Compound, Space group, Case, Functional, Shortest I-Cu interatomic distance [Å], Shortest I-Al interatomic distance [Å], Distance from I to the nearest ideal Al lattice site (vacant) [Å]
CuAl2, I4/mcm, "V_Al–I complex, I next to 4 Cu and 11 Al", r2SCAN, 2.68, 2.85, 0.15